Computed values

Compound	Space group	System	expt.	Functional	Result
tetragonal SiO₂	I4̄2d	-	SiO2 (α-quartz, P3121): exciton binding energy 0.6 eV (single crystal, approximate, absorption edge minus first exciton peak)	the Bethe-Salpeter equation (on r2SCAN's bands)	binding energy of the lowest singlet exciton by the Bethe-Salpeter equation 1.374 eV; height of the lowest singlet exciton above the lowest triplet 260.4 meV; separation of the lowest singlet from the first that isn't dark 856 meV; height of the first bright exciton above the lowest singlet 1231 meV
monoclinic Al₂Ca₄Si₂O₁₁	C2/c	-	-	the Bethe-Salpeter equation (on r2SCAN's bands)	binding energy of the lowest singlet exciton by the Bethe-Salpeter equation 0.646 eV; separation of the lowest singlet from the first that isn't dark 0.000 meV; height of the lowest singlet exciton above the lowest triplet 22.1 meV
inverse spinel SnZn₂O₄	Imma	-	-	the Bethe-Salpeter equation (on r2SCAN's bands)	binding energy of the lowest singlet exciton by the Bethe-Salpeter equation 0.206 eV; height of the lowest singlet exciton above the lowest triplet 9.4 meV; separation of the lowest singlet from the first that isn't dark 206 meV
orthorhombic LiClO₄	Cmcm	-	-	the Bethe-Salpeter equation (on r2SCAN's bands)	binding energy of the lowest singlet exciton by the Bethe-Salpeter equation 2.824 eV; height of the lowest singlet exciton above the lowest triplet 764.9 meV; best-polarised oscillator strength of the first bright exciton 4.5 per nm³; total oscillator strength of the first bright exciton 1.49 per nm³; separation of the lowest singlet from the first that isn't dark 3 meV; height of the first bright exciton above the lowest singlet 1207 meV
tetragonal TiHf₃O₈	I4̄2m	-	-	the Bethe-Salpeter equation (on r2SCAN's bands)	binding energy of the lowest singlet exciton by the Bethe-Salpeter equation 0.878 eV; height of the lowest singlet exciton above the lowest triplet 122.3 meV; separation of the lowest singlet from the first that isn't dark 0.000 meV; height of the first bright exciton above the lowest singlet 0.000 meV
scheelite-type YVO4	I41/a	-	-	the Bethe-Salpeter equation (on r2SCAN's bands)	binding energy of the lowest singlet exciton by the Bethe-Salpeter equation 1.225 eV; height of the lowest singlet exciton above the lowest triplet 161.2 meV; separation of the lowest singlet from the first that isn't dark 224 meV
Pb7SeCl12	R-3	-	-	the Bethe-Salpeter equation (on r2SCAN's bands)	binding energy of the lowest singlet exciton by the Bethe-Salpeter equation 0.400 eV; height of the lowest singlet exciton above the lowest triplet 252.6 meV; best-polarised oscillator strength of the first bright exciton 2.7 per nm³; total oscillator strength of the first bright exciton 0.91 per nm³; separation of the lowest singlet from the first that isn't dark 0.000 meV; height of the first bright exciton above the lowest singlet 0.000 meV
Li2CaCeF8	I-4	-	-	the Bethe-Salpeter equation (on r2SCAN's bands)	binding energy of the lowest singlet exciton by the Bethe-Salpeter equation 2.760 eV; height of the lowest singlet exciton above the lowest triplet 84.6 meV; best-polarised oscillator strength of the first bright exciton 0.2 per nm³; total oscillator strength of the first bright exciton 0.13 per nm³; separation of the lowest singlet from the first that isn't dark 64 meV; height of the first bright exciton above the lowest singlet 227 meV
orthorhombic NbTiKO₅	Pnma	-	-	the Bethe-Salpeter equation (on r2SCAN's bands)	binding energy of the lowest singlet exciton by the Bethe-Salpeter equation 0.912 eV; height of the lowest singlet exciton above the lowest triplet 34.3 meV; separation of the lowest singlet from the first that isn't dark 4 meV
orthorhombic CdRb₂O₂	Pbcn	-	-	the Bethe-Salpeter equation (on r2SCAN's bands)	binding energy of the lowest singlet exciton by the Bethe-Salpeter equation 0.435 eV; height of the lowest singlet exciton above the lowest triplet 229.5 meV; best-polarised oscillator strength of the first bright exciton 0.811 per nm³; total oscillator strength of the first bright exciton 0.27 per nm³; separation of the lowest singlet from the first that isn't dark 0.000 meV; height of the first bright exciton above the lowest singlet 0.000 meV
tetragonal ZrGeO₄	I4₁/a	-	-	the Bethe-Salpeter equation (on r2SCAN's bands)	binding energy of the lowest singlet exciton by the Bethe-Salpeter equation 0.725 eV; height of the lowest singlet exciton above the lowest triplet 92.8 meV; best-polarised oscillator strength of the first bright exciton 2.6 per nm³; total oscillator strength of the first bright exciton 1.75 per nm³; separation of the lowest singlet from the first that isn't dark 0.000 meV; height of the first bright exciton above the lowest singlet 0.000 meV
Hf3SnO8	Immm	-	-	the Bethe-Salpeter equation (on r2SCAN's bands)	binding energy of the lowest singlet exciton by the Bethe-Salpeter equation 0.380 eV; separation of the lowest singlet from the first that isn't dark 279 meV; height of the lowest singlet exciton above the lowest triplet 23.3 meV
tetragonal GaSiO₃	I4₁/a	-	-	the Bethe-Salpeter equation (on r2SCAN's bands)	binding energy of the lowest singlet exciton by the Bethe-Salpeter equation 1.404 eV; height of the first bright exciton above the lowest singlet 0.000 meV; separation of the lowest singlet from the first that isn't dark 0.000 meV; total oscillator strength of the first bright exciton 2.31 per nm³; best-polarised oscillator strength of the first bright exciton 3.47 per nm³; height of the lowest singlet exciton above the lowest triplet 1556.9 meV
monoclinic Mg₂GeSiN₄	Pc	gap: HSE06	-	the Bethe-Salpeter equation (on r2SCAN's bands)	binding energy of the lowest singlet exciton by the Bethe-Salpeter equation 0.204 eV; height of the first bright exciton above the lowest singlet 0.000 meV; separation of the lowest singlet from the first that isn't dark 0.000 meV; total oscillator strength of the first bright exciton 0.57 per nm³; best-polarised oscillator strength of the first bright exciton 1.7 per nm³
tetragonal CaCeAs₂O₈	I4̄m2	-	-	the Bethe-Salpeter equation (on r2SCAN's bands)	binding energy of the lowest singlet exciton by the Bethe-Salpeter equation 1.234 eV; height of the lowest singlet exciton above the lowest triplet 129.5 meV; best-polarised oscillator strength of the first bright exciton 0.4 per nm³; total oscillator strength of the first bright exciton 0.14 per nm³; separation of the lowest singlet from the first that isn't dark 0.000 meV; height of the first bright exciton above the lowest singlet 0.000 meV
monoclinic ZnAgCl₃	C2/c	-	-	the Bethe-Salpeter equation (on r2SCAN's bands)	binding energy of the lowest singlet exciton by the Bethe-Salpeter equation 0.475 eV; separation of the lowest singlet from the first that isn't dark 165 meV
monoclinic C₆ON₄	P2₁/c	-	-	the Bethe-Salpeter equation (on r2SCAN's bands)	binding energy of the lowest singlet exciton by the Bethe-Salpeter equation 2.408 eV; height of the lowest singlet exciton above the lowest triplet 1159.5 meV; separation of the lowest singlet from the first that isn't dark 0.000 meV; height of the first bright exciton above the lowest singlet 243 meV
yttrium gallium garnet (Ga₅Y₃O₁₂)	-	gap: G0W0	-	the Bethe-Salpeter equation (on r2SCAN's bands)	binding energy of the lowest singlet exciton by the Bethe-Salpeter equation 0.308 eV; height of the first bright exciton above the lowest singlet 14 meV; separation of the lowest singlet from the first that isn't dark 14 meV; total oscillator strength of the first bright exciton 1.30 per nm³; best-polarised oscillator strength of the first bright exciton 1.3 per nm³; height of the lowest singlet exciton above the lowest triplet 27.5 meV
orthorhombic BeCsF₃	Pnma	-	-	the Bethe-Salpeter equation (on r2SCAN's bands)	binding energy of the lowest singlet exciton by the Bethe-Salpeter equation 1.631 eV; height of the lowest singlet exciton above the lowest triplet 161.5 meV; best-polarised oscillator strength of the first bright exciton 1.8 per nm³; total oscillator strength of the first bright exciton 0.61 per nm³; separation of the lowest singlet from the first that isn't dark 0.000 meV; height of the first bright exciton above the lowest singlet 0.000 meV
hexagonal DyHCl₂	P6₃/mmc	-	-	the Bethe-Salpeter equation (on r2SCAN's bands)	binding energy of the lowest singlet exciton by the Bethe-Salpeter equation 0.699 eV; height of the lowest singlet exciton above the lowest triplet 235.3 meV; best-polarised oscillator strength of the first bright exciton 12.67 per nm³; total oscillator strength of the first bright exciton 8.45 per nm³; separation of the lowest singlet from the first that isn't dark 16 meV; height of the first bright exciton above the lowest singlet 16 meV
LiNbO3-type ZnGeO₃	R3c	-	-	the Bethe-Salpeter equation (on r2SCAN's bands)	binding energy of the lowest singlet exciton by the Bethe-Salpeter equation 0.199 eV; height of the lowest singlet exciton above the lowest triplet 16.0 meV; separation of the lowest singlet from the first that isn't dark 0.000 meV
perovskite ScHoO₃	-	-	-	the Bethe-Salpeter equation (on r2SCAN's bands)	binding energy of the lowest singlet exciton by the Bethe-Salpeter equation 0.751 eV; height of the lowest singlet exciton above the lowest triplet 57.3 meV; best-polarised oscillator strength of the first bright exciton 4.34 per nm³; total oscillator strength of the first bright exciton 1.45 per nm³; separation of the lowest singlet from the first that isn't dark 0.000 meV; height of the first bright exciton above the lowest singlet 0.000 meV
orthorhombic CrMgO₄	Cmcm	-	-	the Bethe-Salpeter equation (on r2SCAN's bands)	binding energy of the lowest singlet exciton by the Bethe-Salpeter equation 1.994 eV; height of the lowest singlet exciton above the lowest triplet 515.7 meV; separation of the lowest singlet from the first that isn't dark 0.000 meV; height of the first bright exciton above the lowest singlet 67 meV
triclinic Zr₃HfO₈	P1	-	-	the Bethe-Salpeter equation (on r2SCAN's bands)	binding energy of the lowest singlet exciton by the Bethe-Salpeter equation 0.650 eV; height of the lowest singlet exciton above the lowest triplet 50.7 meV; best-polarised oscillator strength of the first bright exciton 0.9 per nm³; total oscillator strength of the first bright exciton 0.31 per nm³; separation of the lowest singlet from the first that isn't dark 0.000 meV; height of the first bright exciton above the lowest singlet 32 meV